YMn7O12 [Im-3], neutral Mn vacancy (4-fold site), 40-atom cell by HSE12 (remark: not the ground state) -> net spin magnetisation per cell 49 μ_B, maximum site-projected spin moment 3.694 μ_B
InAlSe3 [Cmc2_1], neutral Se_Al center, 30-atom cell by r²SCAN+D3(BJ) -> net spin magnetisation per cell 1 μ_B, maximum site-projected spin moment 0.318 μ_B
MgZrTiO5 [Cmc2_1], Sb_Ti center, 1 in 6 by WC -> net spin magnetisation per cell 1 μ_B, maximum site-projected spin moment 0.245 μ_B
CsVCl6 [F-43m], Sn substituting for V, 1 in 4 by GGA-PBEsol (remark: doubtful) -> net spin magnetisation per cell 0.499 μ_B, maximum site-projected spin moment 0.040 μ_B
Zn3Al2Sn3N8 [P-4], neutral V_Sn center (site 2 of 2), 32-atom cell by r²SCAN+D3(BJ) -> net spin magnetisation per cell 4 μ_B, maximum site-projected spin moment 0.594 μ_B
SnHfSi2O7 [C2], B_Si center, 16.7% B by GGA-PBEsol -> net spin magnetisation per cell 1 μ_B, maximum site-projected spin moment 0.215 μ_B
Sr3ScRhO6 [R-3c], Ag_Sr center, 1 in 12 by DFT-LDA (remark: doubtful) -> net spin magnetisation per cell 0.014 μ_B, maximum site-projected spin moment 0.002 μ_B
Al2V2O7 [C2/c], neutral Va_O center (site 3 of 4), 44-atom cell by GGA-PBEsol -> net spin magnetisation per cell 10 μ_B, maximum site-projected spin moment 1.185 μ_B